Calculated properties

the loss of one H atom from adsorbed CH3C(CH3)NH2 to the Rh(111) surface, leaving CH3C(CH2)NH2* and H* was studied in harmonic transition-state theory on r2SCAN+rVV10//rev-vdW-DF2 (remark: the same calculation in rev-vdW-DF2 missed its lab check on barriers; the slab's lower magnetic state isn't used), where its log10 of the forward rate constant in s⁻¹ (200 °C) equals 8.2, its log10 of the forward rate constant in s⁻¹ (300 °C) equals 9.0, its log10 of the forward rate constant in s⁻¹ (400 °C) equals 9.6 and its log10 of the backward rate constant in s⁻¹ (300 °C, per site at unit coverages) equals 5.5.
a superlattice of alternating rutile TiO2 and GeO2 layers in the (100) orientation (stacking: 3/1 cation planes, applied stress: none, space group: P2/m, reference axes: ideal rutile cell) was studied in DFT (PBEsol) (remark: not checked against measurements), where its lattice constant a equals 4.563 Å, its lattice constant b equals 4.558 Å, its lattice constant c equals 2.918 Å, its volume per formula unit equals 30.35 Å³ and its largest deviation of a cell angle from 90° equals 0.2 degrees.
A freestanding (110) thin film (t = 0.7 nm) of niobium (Nb) (space group No. 229) (number of atomic layers: 3, T: 300 K, transport axis: [001]) was studied in RPBE on rescaled r2SCAN geometries (remark: not checked against measurements), where its ballistic conductance per width equals 15.6 G₀/nm, its ballistic conductance per cross-sectional area equals 1.71 ×10¹⁵ S/m², its ratio to the bulk's ballistic conductance per area equals 0.901 and its ratio to the bulk's conductivity (at the same constant relaxation time) equals 0.898.
Within ωB97M-V//r2SCAN+rVV10 with a CCSD(T) cluster correction, the reaction H2(g) + Cl* → H* + HCl(g) (exchange with a surface group; the two bonds swap partners) at a surface Si atom on Cl-covered Si(110) (1.25 nm² cell) (remark: not checked against measurements; includes the strain of a crowded layer) is found to have an adsorption energy before reaction (negative if bound) of -0.05 eV, a reaction energy (from the separated reactants to the separated products) of 0.28 eV, a reaction energy (from the separated reactants to the adsorbed products, before desorption) of 0.06 eV and a desorption energy of the gaseous product of 0.22 eV.
cesium (Cs) (space group No. 225) was studied in RPBE + Boltzmann transport with electron-phonon scattering (remark: the same calculation in r2SCAN missed its lab check on Hall coefficients for a constant mean free path), where its ordinary weak-field Hall coefficient at 295 K (negative if electron-like) equals -7.64 ×10⁻¹⁰ m³/C and its phonon-limited Hall mobility at 295 K equals 32 cm²/(V s).
Within PBEsol on rescaled r2SCAN geometries, a freestanding (111) thin film (t = 3.11 nm) of iridium (Ir) (space group No. 225) (14 atomic planes, ordered array of 7.8 H adatoms per nm² on the upper surface) is found to have a density of states at the Fermi level (per atom of the conductor) of 0.997 states/(eV atom).
a free-standing (001) nanosheet of β-Ga2O3 (C2/m) containing 6 layers of cations (hkl for a 12.2 × 3.0 × 5.8 Å cell, 2×1 in-plane cell, +1 H2O per face per 37 Å²) was studied in r2SCAN+rVV10 (remark: the same calculation in HSE06 missed its lab check; sensitive to the arrangement of H; the k-mesh can miss a band edge), where its ionisation energy (from the bulk band edge, mean of both faces) equals 7.12 eV.
the gas-phase reaction [LaBr3]2 → 2 LaBr3 was studied in a collision-limit estimate on PBE0-D3(BJ) (remark: not checked against measurements), where its log10 of an upper bound on the high-pressure rate constant in s⁻¹ (200 °C) equals -2.2, its log10 of an upper bound on the high-pressure rate constant in s⁻¹ (300 °C) equals 1.5 and its log10 of an upper bound on the high-pressure rate constant in s⁻¹ (400 °C) equals 4.1.
An O atom (bonded to 2 In, 1 Ga and 1 Zn; 3.31 Å from the defect) at an O vacancy (charge 0; the missing O was bonded to 2 In, 1 Ga and 1 Zn; nearest metals In at 1.4 Å, Ga at 1.6 Å, In at 2.5 Å, Zn at 2.6 Å and Ga at 3.7 Å) in a-In–Ga–Zn–O with cation ratio In:Ga:Zn = 1:3:2 was studied in r2SCAN meta-GGA (remark: such values missed their lab check; a learned potential made the glass), where its quadrupole coupling C_Q of ¹⁷O equals -1.62 MHz and its field-gradient asymmetry η equals 0.46.
TlCu4S3 (space group P4/mmm) (r2SCAN structure) was studied in r2SCAN meta-GGA, where its product ρλ of resistivity and mean free path (constant mean free path, along a) equals 21.5 ×10⁻¹⁶ Ω m², its product ρλ of resistivity and mean free path (constant mean free path, along c) equals 80.4 ×10⁻¹⁶ Ω m² and its product ρλ of resistivity and mean free path (constant mean free path, from the conductivity's mean over directions) equals 28.4 ×10⁻¹⁶ Ω m².
Within RPBE, silicon at a substitutional site (Si(Fe)) in bcc iron (space group No. 229) is found to have a local moment on the solute of -0.1 μB and a change in the total moment from the defect of -1.3 μB.
Within r2SCAN-D4/SMD//B3LYP-D4, the aqueous cleavage of the Si-N bond of Si(NH2)2F-NHSiH3 (a cluster model of silicon nitride) by NH2O⁻ (3 further explicit waters, etchant at 1 mol/L, associative path) (remark: this method missed its lab check; in ωB97M-V/SMD it lies below a neighboring minimum, so is no barrier from that side; the vibrations don't confirm a saddle) is found to have a Gibbs energy of the fifth transition state relative to the separated reactants (Si-N breaks, 25 °C) of 27.9 kJ/mol.